Compound & Symmetry & Case & Theory & Lattice constant a [Å] & Unit-cell edge length c [Å] & ρ_calc [g/cm3] & Average nearest-neighbor distance ⟨dNN⟩ [Å] & Shortest W nearest-neighbour distance [Å] & Longest W bond length in the first coordination shell [Å] \\
\hline
WMo3N4 & P-6m2, hexagonal & uniaxial [1-100] strain of +1% & DFT (LDA) & 2.845 & 11.26 & 11.17 & 2.135 & 2.117 & 2.125 \\